When Y3Zn2In in P4/mmm is calculated with HSE06, the theoretical band gap is 0.0 eV.
When half-Heusler MnCoTe (+3% [111] uniaxial strain) is calculated with PBEsol, the theoretical band gap is 0.0 eV.
We ran B3PW91 on B2PSb in P-4m2 (fixed B2PAs cell) and found that its theoretical band gap is 1.6 eV.
When Ta2CoAl3 in R-3m (at 5 GPa) is calculated with r2SCAN, the theoretical band gap is 0.0 eV.